Calculated properties

Ca2La3Ir2 (C2/m) by SevenNet-0 (machine-learned potential) → shear modulus (Hill average) 12.30 GPa, Young's modulus (Hill average) 33.13 GPa, Poisson's ratio (Hill average) 0.347, longitudinal speed of sound in a polycrystal 2.767 km/s, transverse speed of sound in a polycrystal 1.339 km/s, elastic Debye temperature 143.4 K